reaction PtF6* + Si* → PtF5* + SiF* on Si-terminated PtSi(011) (axes b < a < c); rev-vdW-DF2 (remark: the surface itself rearranges; DFT didn't follow the whole path); Pt-F distance in the transition state (breaking bond): 2.18 Å; F-Si distance in the transition state (forming bond): 3.34 Å; magnitude of the transition state's imaginary frequency (rigid slab): 24 cm-1; net Bader charge on the adsorbate in the transition state: -1.36 e; zero-point correction to the forward barrier: 0.00 eV